We ran DFT-r2SCAN on intermetallic Zr2AgIn [P4/mmm, #123] and found that its bulk modulus is 106 GPa.
We ran DFT-HSE06 on Ag2In2GeSe6 [Cc] and found that its calculated band gap is 1.41 eV. In experiments on it, the optical gap is 1.55 eV (single crystal, 300 K).
We ran r2SCAN+rVV10, harmonic on niobium sulfide (NbS5) [Cmcm, #63] and found that its lowest optical phonon at Γ (negative if imaginary) by r2SCAN is -372 cm⁻¹, its highest phonon at Γ without the LO shift by r2SCAN is 558 cm⁻¹, its lowest phonon among the waves that double the cell (negative if imaginary) by r2SCAN is -371 cm⁻¹, its most imaginary phonon (negative, or 0 if there is none) by r2SCAN is -372 cm⁻¹ and its top of the phonon spectrum by r2SCAN is 559 cm⁻¹.
We ran DFT-r2SCAN on a (001)-oriented surface of silver tin telluride (Ag2SnTe3) [Cc, #9] and found that its surface energy is 0.30 J/m².
We ran RPBE on the (310) surface of tetragonal Fe2B [I4/mcm] and found that its surface energy is 2.64 J/m².
When ordered Sb2Se1.5S1.5 [Pmc21, #26] is calculated with DD-r2SCANH with spin-orbit coupling, the excess of the least direct gap over the band gap by DD-r2SCANH is 0.10 eV.
When hafnium germanide (Hf2Ge) [I4/mcm, #140] is calculated with DFT-PBEsol, the density is 12.66 g/cm³, the energy above competing phases is -46 meV/atom and the states at Fermi level is 0.42 per eV per atom.
We ran DFT-r2SCAN on the (112) surface of orthorhombic MnCoSi [Pnma] and found that its surface energy is 2.07 J/m².
When a (221)-oriented surface of Na3SbTe3 [P213, #198] is calculated with r2SCAN+rVV10 (remark: may be polar), the surface energy is 0.38 J/m².
When the (211) surface of Ba2Sc2O5 [Ima2] is calculated with DFT-r2SCAN, the surface energy is 0.95 J/m².
When the (10-13) surface of SrHf2N3 [P-3m1] is calculated with DFT-r2SCAN, the work function is 2.59 eV.
We ran DFT-r2SCAN on copper vanadium oxide (CuVO3) [C2/c, #15] and found that its shear modulus is 11 GPa and its Young's modulus is 29 GPa.
We ran DFT-r2SCAN on ordered Ta0.5Nb0.5C [R-3m, #166] and found that its net magnetic moment is 0.00 μB per atom.
When B2 MgO is calculated with DFT-HSE06, the calculated band gap is 4.19 eV. When MgO (NaCl type, Fm-3m) is measured, the band gap is 8.0 eV.
When vanadium carbide (V2C) [P-3m1, #164] is calculated with DFT-r2SCAN, the bulk modulus is 236 GPa.
When a (221)-oriented surface of tantalum gallium boride (Ta4GaB) [P4/mcc, #124] is calculated with DFT-r2SCAN, the work function is 4.22 eV.
When Co2FeO4 [Imma] (start: r²SCAN) is calculated with DFT (r2SCAN), the band gap of the r2SCAN run from which G0W0 starts is 0.19 eV.
When Li2Ni3MnO6 [C2] is calculated with r2SCAN+U, the shear modulus is 95 GPa and the Young's modulus is 238 GPa.
When a (111)-oriented surface of intermetallic Co3Sn7 [Im-3m, #229] (spin polarisation off) is calculated with DFT-r2SCAN, the surface energy is 0.64 J/m².
We ran RPBE on strontium palladium arsenide (SrPd6As4) [P-6m2, #187] (remark: +4.73 eV and +4.24 eV on other faces) and found that its adsorption energy of C less that of CO by RPBE is 4.70 eV.
When ScHf3Si4 [Pmm2] is calculated with DFT-r2SCAN, the density is 8.41 g/cm³, the energy above competing phases is 11 meV/atom, the cohesive energy is 6.07 eV/atom and the states at Fermi level is 0.39 per eV per atom.
When CdAsP [Pna21, #33] is calculated with DFT-HSE06, the calculated least direct gap is 1.90 eV.
When ordered BeTe0.75Se0.25 [I-42m, #121] is calculated with r2SCAN+rVV10, the formation energy is -0.56 eV per atom.
When a (130)-oriented surface of titanium gallium nitride (Ti4GaN2) [Cmcm, #63] is calculated with the study of adsorption in HSE06 (starting from r2SCAN's structures), the adsorption energy of Cl by HSE06 is -2.593 eV.
When a neutral Ni vacancy in TiCoNi2 [Amm2] (Ni-rich) is calculated with DFT-r2SCAN, the formation energy is 1.94 eV.
We ran DFT-r2SCAN on a (102)-oriented surface of FeB-type CuY and found that its work function is 3.21 eV.
When N substituting for O (N_O) in wurtzite BeO [P63mc, #186] is calculated with the study of a defect (r2SCAN, against HSE06's band edges), the defect's formation energy in mid-gap, under the growth that favours it is 0.68 eV.
When In2Ag2TeSe3 [C2, #5] is calculated with r2SCAN+rVV10, the calculated band gap is 0.39 eV.
When lanthanum indium telluride (La2InTe) [Cmcm, #63] is calculated with r2SCAN+rVV10, the density is 6.48 g/cm³, the energy above competing phases is 9 meV/atom, the cohesive energy is 4.65 eV/atom and the states at Fermi level is 0.60 per eV per atom.
We ran DFT-r2SCAN on Mg2ScTaO6 [R3] and found that its volume is 11.0 Å³ per atom.
When RhSn8Ge7F48 [Fmmm] is calculated with r2SCAN0 (remark: the magnetic order is undecided), the net magnetic moment is 0.02 μB per atom.
When Ag3Ca3GeP2 [P-62m, #189] is calculated with DFT-r2SCAN, the calculated band gap is 0.00 eV.